m-HfO2(-111) surface, adsorbate-free, reaction MeOH → OMe* + H* (dissociative adsorption), periodic cell with a 1.31 nm² cross section by r²SCAN+rVV10 → new H-O bond length in the product 0.98 Å, new O-Hf bond length in the product 2.01 Å